With HISS, we obtain for a Si vacancy near the interface of SiO2 on Si0.75Ge0.25(110) strained to Si (4.7 Å into the Si0.75Ge0.25 from interface 1, at a site bonded to 1 Ge + 3 Si) (remark: one site in one model; shallow levels aren't counted) a stable charge state at the VBM of Si<sub>0.75</sub>Ge<sub>0.25</sub> of 0.00 e and a stable defect charge state at E<sub>F</sub> = E<sub>C</sub> of Si<sub>0.75</sub>Ge<sub>0.25</sub> of -1 e. With HSE06 ΔSCF on r²SCAN geometries, we obtain for an O atom (neighbours In at 2.10 Å (which has 5 O), In at 2.15 Å (6 O), In at 2.23 Å (6 O); 1.64 Å from the defect) at an O vacancy holding one H (charge +1; as H on metal; the missing O was bonded to 4 In; nearest metals In at 2.3 Å, In at 2.4 Å, In at 2.5 Å, In at 2.5 Å and In at 3.0 Å) in a-In<sub>2</sub>O<sub>3</sub> (remark: not checked against measurements; a learned potential made the glass; without the cell's charged background, about 0.2 eV higher per unit of positive charge) an O 1s core-level shift (CLS) from the mean O binding energy in the pristine film of -0.19 eV. With rev-vdW-DF2, we obtain for CH<sub>3</sub>OH* → CH<sub>3</sub>* + OH* on CH<sub>2</sub>CHCH<sub>2</sub>/Mo(321) (CH<sub>2</sub>CHCH<sub>2</sub> precoverage = 2.7 nm⁻²) (1.11 nm² cell) (remark: a structure isn't fully relaxed) a length of the breaking C-O bond in the transition state of 2.12 Å, a magnitude of the TS imaginary frequency with the slab atoms held fixed of 221 cm⁻¹, a net QTAIM charge on the adsorbate in the transition state of -0.49 e and a ZPVE correction to the forward barrier height of -0.14 eV. With DFT (r2SCAN), we obtain for a free-standing 1.06 nm thick (100) film of TiN [Fm-3m] (5 atomic layers, with 5.6 O atoms/nm² adsorbed in an ordered layer on the top face, 300 K, current along [011]) (remark: not checked against measurements; partly reconstructed from the ideal cut) a ballistic conductance per unit width of 13.0 G₀/nm, a ballistic conductance per unit cross-sectional area of 0.948 ×10¹⁵ S/m², a Sharvin conductance per unit area relative to the bulk value of 0.755, a conductivity ratio σ/σ<sub>bulk</sub> assuming equal, constant relaxation times of 0.643 and a ballistic conductance normalized to the clean-film value in the same crystallographic direction of 0.742. With rev-vdW-DF2 on r²SCAN+rVV10 geometries, we obtain for single rhenium atom on free-standing monolayer 1H-MoS<sub>2</sub> with O in place of both S atoms of one column (remark: not checked against measurements; a trap on the path costs more to leave) a through-plane migration barrier across the sheet from the landing site of 1.70 eV. With optB88-vdW on rev-vdW-DF2 geometries, we obtain for an ordered monolayer of the alkyne C8H6 (R-C≡CH → RCC* + ½ H2, R = phenyl) on bare Ag(111) (4.63 molecules per nm², 2 per cell) (remark: this kind of calculation missed its lab check; such changes were mostly too negative; noisy by about 0.05 eV) a ΔWF upon coating of -1.47 eV. With r²SCAN+rVV10, we obtain for a C atom (in a molecule with no bond to the surface; bonded to 2 H and 2 C) of intact adsorbed EtCOOH on hydroxylated α-Al<sub>2</sub>O<sub>3</sub>(0001) slab carrying 15.3 bridging OH groups per square nanometer of surface (coverage 0.73 per nm²) a bond length d(C-H) of 1.09 Å, a length of the shortest carbon–carbon bond of 1.51 Å, a longest C–C bond length of 1.52 Å and a z − z(top heavy atom of the adsorbate-free surface) of 4.5 Å. Calculations on the aqueous conversion of [Hg(C5H7O2)(H2O)3]⁺ (roughly seesaw, singlet, ligand bound by 1 C) to [Hg(C5H7O2)(H2O)2]⁺ (T-shaped, singlet, ligand bound by 1 C) (balanced by liquid water; ligand, in any protonation state: acetylacetonate) with LC-ωPBE-D3(BJ)/SMD//B3LYP-D4 with no outer waters (remark: not checked against measurements) yield a standard Gibbs energy difference (products − reactants) at 25 °C of -0.7 kJ mol⁻¹.